Crystal; Space group; System; Functional; Remark; Result
InGa2As3; C2; -; r2SCAN+D3(BJ)-ATM; -; average volume per atom 24 Å³/atom
Be₂SSe; P4̄m2; point defect As_S, 12.5% As doping; r²SCAN; -; "cell length a 3.563 Å; unit-cell edge length c 5.021 Å; doped-site bond distance d_avg, averaged over the 4 nearest neighbours 2.216 Å; change in cell volume per atom 1.036 %"
CsAg₂Br₃; Cmcm; point defect S_Br (4-fold site), 1 of 12 replaced; PBEsol; -; "net spin magnetic moment per cell 0.981 μ_B; largest local magnetic moment (spin contribution) 0.221 μ_B"
BaSrLa₂Ni₂O₈; Amm2; -; r²SCAN; doubtful: the cell and its end members may not have kept one structure; ΔE_mix vs. Cmcm SrLaNiO₄ and Cmcm BaLaNiO₄ 3.926 meV per atom
Hf2Mn3Ga; P63/mmc; Al substituting for Ga, 1 in 6; optB88-vdW; doubtful: it includes the strain energy of another functional's geometry; energy of substitution -0.1 eV
W3Mo2Ni; Amm2; -; PET-OMat-S (machine-learned potential); -; E_form 0.1 eV per atom
YPd₂Sn; -; (110)-oriented film, t ≈ 7 Å, outermost Pd atoms replaced with Au; r²SCAN; -; mean density of states in a window of roughly ±0.2 eV centred on E_F 0.432 states/eV per atom
TaW₂S₃Se₃; Cm; isolated sheet, thickness of 3 layers; r²SCAN; -; mean density of states in a window of roughly ±0.2 eV centred on E_F 0.314 states/eV per atom
K4CdBr6; R-3c; neutral Cd vacancy, 44-atom cell; r²SCAN; -; "net spin magnetic moment per cell 2 μ_B; largest local magnetic moment (spin contribution) 0.202 μ_B"
Sc3SiSe; -; (100) film, about 15 Å thick (on the ordered crystal's own axes), with Ga for the outermost Sc; HISS; doubtful: this k-mesh is coarse for a metal; work function 4.7 eV
Cs2TeO3; P3; -; HSE06; -; "calculated largest energy gap near the Fermi level 4.725 eV; calculated gap between the highest occupied and lowest unoccupied levels 4.725 eV"
InBi₄Te₇; P3̄m1; -; r2SCAN-L; -; mean density of states in a window of roughly ±0.4 eV centred on E_F 0.214 states/eV per atom
GaAl₅P₃Sb₃; Pmm2; -; LDA; doubtful: it includes the strain energy of another functional's geometry; E_form -0.3 eV per atom
CaPd₂Ag₄; I4/mmm; point defect Ag_Pd×, pure-element reservoirs, 28-atom supercell; optPBE-vdW; -; formation energy E_f 0.3 eV
Ru₂RhCoAl₄; R3m; -; PBEsol; -; mean density of states in a window of roughly ±0.4 eV centred on E_F 0.576 states/eV per atom
LaFeF₆; Fm3̄m; (001)-oriented surface, 8.5 Å slab; MACE-MPA-0 (machine-learned potential); -; surface energy per unit area 0.6 J/m^2
tellurium dioxide (TeO₂); C2/c; point defect Fe_Te, 1 of 8 replaced; r2SCAN+rVV10; -; "doped-site bond distance d_avg, averaged over the 4 nearest neighbours 1.852 Å; change in cell volume per atom -2.620 %"
Fe₂Co₃Ge; P3̄m1; (101̄0)-oriented surface, 10.3 Å slab; r²SCAN; -; "mean density of states in a window of roughly ±0.2 eV centred on E_F 0.350 states/eV per atom; spin polarisation in the vicinity of the Fermi level -7.55 %; largest local magnetic moment (spin contribution) 3.269 μ_B"
SrRh₂Zn₂; I4/mmm; point defect Zn_Rh× (4-fold site), pure-element reservoirs, 30-atom supercell; HSE06; doubtful: it includes the strain energy of another functional's geometry; formation energy E_f 0.0 eV
SrLaCuTe₃; P1̄; point defect Cu_La×, 36 atoms/cell; r2SCAN+D3(BJ); doubtful: the moment doesn't fit the electron count, so bands are partly filled on this k-mesh; "net spin magnetic moment per cell 1.061 μ_B; largest local magnetic moment (spin contribution) 0.208 μ_B"
NbW₂Mo₄; Fmmm; (100)-oriented surface, 7.9 Å slab; HSE06; -; calculated VBM–CBM gap 0.0 eV
UFe₃B₂; P6/mmm; point defect V_B×, pure-element reservoirs, 36-atom supercell; PBEsol; -; formation energy E_f 2.5 eV
MgZrRhZn; F-43m; (110) surface, 9.1 Å film; WC; doubtful: it includes the strain energy of another functional's geometry; surface energy per unit area 1.5 J/m^2
RhCoZnAl; F4̄3m; point defect Zn_Co×, 32 atoms/cell; r²SCAN; -; "mean radial shift ⟨Δr⟩ of the defect's first neighbours (negative if inward) 0.081 Å; displacement d_max of the most displaced host atom 0.101 Å"